Calculated properties

Rb3InOS2 (space group C2/m, monoclinic) / r2SCAN+rVV10 / electron m* at 17° relative to [101]: 0.33 mₑ / electron effective mass along the b axis: 0.34 mₑ / electron m* at 6° relative to [10−1]: 0.46 mₑ
Ge7Si9 (space group Pm, monoclinic) / r2SCAN meta-GGA / effective mass of electrons at an angle of 5° to the crystallographic a axis: 0.25 mₑ / electron effective mass along the b axis: 0.31 mₑ / electron effective mass at 5° from c*: 0.39 mₑ
AcGaO3 (space group Pm-3m) / r2SCAN meta-GGA / Ga 4s PDOS per atom integrated over occupied states: 0.4 / occupied Ga 4s band centre relative to the VBM: -5.72 eV / Ga 4p PDOS per atom integrated over occupied states: 0.7 / occupied Ga 4p band centre relative to the VBM: -3.48 eV / Ac 6d PDOS per atom integrated over occupied states: 1.0 / occupied Ac 6d band centre relative to the VBM: -2.19 eV
MgFeGa4 (space group Pmma, orthorhombic) / r2SCAN meta-GGA / plasma frequency: 3.03 eV / root-mean-square Fermi velocity: 4.84 ×10⁵ m/s / product of electrical resistivity ρ and carrier mean free path λ: 28.2 ×10⁻¹⁶ Ω m² / smallest principal plasma frequency: 2.12 eV / largest principal value of ωp: 3.97 eV / ρ × λ (best axis): 16.5 ×10⁻¹⁶ Ω m²